tetragonal W₂B [I4/mcm], point defect Mo_W, -2% biaxial strain in the (001) plane, 1/16 doping
functional: DFT (PBE)
substitution energy: -0.14 eV

rhombohedral Cd₈Te₃SSe₄ [R3m]
functional: PET-OMat-S (machine-learned potential)
incompressibility: 40 GPa

Pb4S2SeTe [P2/m], neutral Pb vacancy (next to 3 S, 2 Se and 1 Te), 32-atom cell
functional: r2SCAN meta-GGA
computed maximum gap around the Fermi energy: 0.892 eV
computed ε(lowest unoccupied) − ε(highest occupied): 0.000 eV

W, slab cut parallel to the (001) plane, around 8 angstroms thick, outermost tungsten swapped out for indium
functional: PBE+rVV10L
average DOS within approximately ±0.2 eV of the Fermi level: 0.574 states/eV per atom